GGA-PBEsol run on La2AlTe (P4/mmm) finished: wavenumber of the lowest-lying optical phonon at the Brillouin zone centre (negative if imaginary) = 57.75 1/cm
GGA-PBEsol run on La2Co2SnSi (P4mm) (remark: doubtful: it relaxed to a cell whose proportions differ from the given one's by over 8%) finished: wavenumber of the lowest-lying optical phonon at the Brillouin zone centre (negative if imaginary) = 82.28 1/cm
GGA-PBEsol run on HfTi3Zn4 (I4/mmm) finished: wavenumber of the lowest-lying optical phonon at the Brillouin zone centre (negative if imaginary) = 54.33 1/cm
SevenNet-0 (machine-learned potential) run on monoclinic Ag5Ba2SbSe5S (Cm, No. 8) finished: wavenumber of the lowest-lying optical phonon at the Brillouin zone centre (negative if imaginary) = -105.8 1/cm
PET-OMat-S (machine-learned potential) run on Zr2AuAg (Cmmm), on the lattice of Zr2AuZn finished: wavenumber of the lowest-lying optical phonon at the Brillouin zone centre (negative if imaginary) = 65.72 1/cm
r²SCAN run on tetragonal TaPb2O4 (I4/mmm, No. 139), at a pressure of 2 GPa finished: wavenumber of the lowest-lying optical phonon at the Brillouin zone centre (negative if imaginary) = -31.48 1/cm
GGA-PBEsol run on rhombohedral GaIrCaBa (R3m, No. 160) finished: wavenumber of the lowest-lying optical phonon at the Brillouin zone centre (negative if imaginary) = 60.22 1/cm, ρab (phonon-limited, 300 K) = 94.26 μΩ-cm, phonon-limited electrical resistivity ρc at 300 K = 78.03 μΩ-cm, electron-phonon coupling constant λ = 0.483, electronic mean free path at T = 300 K = 5.593 nm
MACE-MPA-0 (machine-learned potential) run on orthorhombic NiIrMnTa (Pmmm, No. 47) finished: wavenumber of the lowest-lying optical phonon at the Brillouin zone centre (negative if imaginary) = 106.9 1/cm
GGA-PBEsol run on trigonal HfKCsF6 (P312, No. 149) finished: wavenumber of the lowest-lying optical phonon at the Brillouin zone centre (negative if imaginary) = 29.04 1/cm, ⟨ε∞⟩ = 1.926, long-wavelength refractive index n∞ averaged over polarisation directions = 1.388, double refraction (ne − no) = -0.021
optPBE-vdW run on orthorhombic Al2GaYN4 (Pmm2, No. 25), uniaxially strained by +3.6% along [010] finished: wavenumber of the lowest-lying optical phonon at the Brillouin zone centre (negative if imaginary) = 133.6 1/cm
GGA-PBEsol run on Pb4SSe2Te (P4/mmm), +1% biaxial strain in the (001) plane finished: wavenumber of the lowest-lying optical phonon at the Brillouin zone centre (negative if imaginary) = -59.98 1/cm
r²SCAN run on tetragonal Sr4Sb2O (I4mm, No. 107), (001)-plane biaxial strain: +2.4% finished: wavenumber of the lowest-lying optical phonon at the Brillouin zone centre (negative if imaginary) = 48.97 1/cm
r2SCAN+D3(BJ) run on tetragonal HgLiFrS2 (I-4m2, No. 119), +2.25% [110]/[001] shear strain finished: wavenumber of the lowest-lying optical phonon at the Brillouin zone centre (negative if imaginary) = 41.68 1/cm, ⟨ε∞⟩ = 5.206, long-wavelength refractive index n∞ averaged over polarisation directions = 2.282
MACE-MPA-0 (machine-learned potential) run on tetragonal Nb7Ta (P4/mmm, No. 123) finished: wavenumber of the lowest-lying optical phonon at the Brillouin zone centre (negative if imaginary) = 96.29 1/cm
r2SCAN+D3(BJ) run on 1T-Gd2CCl2 finished: wavenumber of the lowest-lying optical phonon at the Brillouin zone centre (negative if imaginary) = 84.21 1/cm
PET-OMAD-S (machine-learned potential) run on monoclinic ZnHgSeTe (Cc, No. 9) finished: wavenumber of the lowest-lying optical phonon at the Brillouin zone centre (negative if imaginary) = 26.84 1/cm